DFT results

1. clean W(110) vs. a-Si$_3$N$_4$ bearing 4.3 NH$_2$/nm² and 4.3 NH/nm², initial uptake of bis(cyclopentadienyl)dimethylhafnium after the inhibitor acetylacetone (enol) (100 Pa; a layer with a one-molecule gap in each cell wherever it stays), precursor pressure of 10 Pa: transition-state theory on rev-vdW-DF2//r2SCAN+rVV10 (no better than guessing on published processes) (remark: this method missed its lab check on sticking probabilities; first steps on ideal surfaces, not a film's selectivity; one patch of a glass that a learned potential made; the slab has a lower form; this approach missed its lab check on selectivity; uptake on W(110) is rough) log10 of the relative uptake rate on W(110) versus Si$_3$N$_4$ at 150 °C 9.5